DFT results

Ag<sub>3</sub>AuSe<sub>2</sub> (10-10) in R32, No. 155, 8.4 Å thick film | PET-OMAD-S (machine-learned potential) | surface energy 0.16 J/m²
Zr4CuC2 in Cmcm, neutral Cu-on-Zr antisite (next to 3 C), 28-atom cell | DFT (r2SCAN) | mean outward shift of the defect site's first shell of neighbours 0.043 Å | largest shift of a host atom 0.226 Å